{"formula": "gas-phase insertion MoCp2Cl2 + SiCl2 → Mo(SiCl3)Cp2Cl", "xc": "transition-state theory with Eckart tunneling on PBE0-D3(BJ)//ωB97X-D3(BJ)", "remark": "the same calculation in ωB97M-V missed its lab check on rates; spin-contaminated; may be far slower at low pressure", "decadic logarithm of the reaction rate constant in cm³ per molecule per second at 100 °C in the high-pressure limit": -14.3, "decadic logarithm of the reaction rate constant in cm³ per molecule per second at 200 °C in the high-pressure limit": -14.7, "decadic logarithm of the reaction rate constant in cm³ per molecule per second at 300 °C in the high-pressure limit": -15.0, "decadic logarithm of the reaction rate constant in cm³ per molecule per second at 400 °C in the high-pressure limit": -15.1}
{"formula": "ZnInGaO4", "sg": "R3m", "case": "Be on In's site, ordered model, charge -1, Be relaxed off the site, no free-carrier scattering, 1e20 defects/cm³", "xc": "PBEsol (partly with r2SCAN force constants) + T-matrix and Boltzmann transport", "remark": "the same calculation in r2SCAN missed its lab check on dopants that give free carriers; the defect's scattering is probably a little low; the real, disordered material conducts heat much less well", "avg. phonon-defect relaxation rate 1/τ_def (f = 1 THz) [ns⁻¹]": 0.61, "avg. phonon-defect relaxation rate 1/τ_def (f = 1.5 THz) [ns⁻¹]": 3.1}
{"formula": "β-Si3N4(0001) with 6.0 OH and 6.0 NH per nm²", "case": "band of the bend of OH bonded to Si (4 modes per cell) at the reacting site before the step O-H* + Hf(NMe2)4 → O-Hf(NMe2)3* + HNMe2, 1.5 nm² cell", "xc": "GGA-PBEsol", "remark": "not checked against measurements; rough, from few k-points", "in-plane IR intensity per cell (x + y) [km/mol]": 330}
{"formula": "reaction Si2H6* + F* → SiH3SiH2* + HF* on Si-terminated MnP-type RhSi(011) (axes b < a < c) precovered with 10.1 F per nm²", "case": "1.58 nm² cell", "xc": "harmonic transition-state theory on optB88-vdW//rev-vdW-DF2", "remark": "the same calculation in rev-vdW-DF2 missed its lab check on clean surfaces' barriers; the surface itself rearranges; an adsorbed state may be short-lived; the layer has a lower arrangement that the search missed; the barrier may be too high, as the path starts above the reactants' lowest state; the layer rearranges into a lower form than its reference; may include a further rebuilding of the surface; a lower path, on which other bonds change too, may exist", "lg(kf/s⁻¹) at 200 °C, site-normalised, unit coverages": -18.2, "lg(kf/s⁻¹) at 300 °C, site-normalised, unit coverages": -12.7, "lg(kf/s⁻¹) at 400 °C, site-normalised, unit coverages": -8.8}
{"formula": "H/Si(001)-(2×1) (fully covered apart from the reacting sites)", "case": "band of the umbrella of SiH3 bonded to Si (one mode per cell) at the reacting site after the step SiH3CH3(g) → SiH3* + CH3* (at the two atoms of one dimer (bare Si and bare Si)), 2.4 nm² cell", "xc": "r2SCAN+rVV10", "remark": "the product may have lower forms", "ν̃_harm [cm⁻¹]": 859, "harmonic wavenumber with deuterium substituted for hydrogen [cm⁻¹]": 641}
{"formula": "hydroxyl-covered monoclinic ZrO2(-111) with a bridging OH density of 4.5 × 10¹⁴ cm⁻²", "case": "surface Zr atom (bonded to 6 O; 1.8 Å below the adsorbate-free surface's top heavy atom) beside intact adsorbed Ta(NMe2)5, coverage 0.75 per nm²", "xc": "r2SCAN ΔSCF on r2SCAN+rVV10 geometries", "remark": "its lab check passed, but had no case like this; its calibration, in a metal, may not carry over; at best metastable, as a reacted form is lower; a bond of the surface opens; less sure, as electrons probably drifted into a level that the hole pulls down; less sure for a transition metal in a compound", "Zr 3d5/2 core ionization energy (relative to the vacuum level of the surface with no adsorbate, calibrated using one experimental peak) [eV]": 186.04}
{"formula": "decomposition HCOOH* → HCO* + OH* at 1.8 (Cp) nm⁻² precoverage on Ru(10-15)", "case": "1.69 nm² cell", "xc": "rev-vdW-DF2", "remark": "not checked against measurements", "ΔrE for separately adsorbed species [eV]": -1.18}
{"formula": "ScAl", "sg": "Pm-3m", "case": "Ca migration by the vacancy mechanism, starting from Ca on Al's site and a vacancy of Al, whose lowest pair has Ca moved to Sc's site", "xc": "PBEsol on r2SCAN geometries", "remark": "not checked against measurements; the whole cell distorts, so it may depend on the cell's size; an upper bound; activation energies built on it missed their lab check", "Em (3D) [eV]": 2.93, "peak energy of the highest impurity–vacancy exchange step, measured from the most strongly bound impurity–vacancy pair [eV]": 0.64}